{"compound": "Mo(110) (bare) against a-Si₃N₄ terminated by NH₂ at 4.3 per nm² and NH at 4.3 per nm²", "system": "initial uptake of bis(acetylacetonato)dioxomolybdenum after the inhibitor bis(dimethylamino)dimethylsilane (100 Pa; a full layer wherever it stays), at 10 Pa precursor", "method": "transition-state theory on r2SCAN+rVV10 (no better than guessing on published processes)", "remark": "this method missed its lab check on sticking probabilities; first steps on ideal surfaces, not a film's selectivity; one patch of a glass that a learned potential made; the slab has a lower form; this approach missed its lab check on selectivity; uptake on Mo(110) may be too high; uptake on Si3N4 may be too low", "log10 of the uptake selectivity for Mo(110) over Si₃N₄ (ratio of rates) at 150 °C": -4.3, "log10 of the uptake selectivity for Mo(110) over Si₃N₄ (ratio of rates) at 250 °C": -4.0, "log10 of the uptake selectivity for Mo(110) over Si₃N₄ (ratio of rates) at 350 °C": -3.7}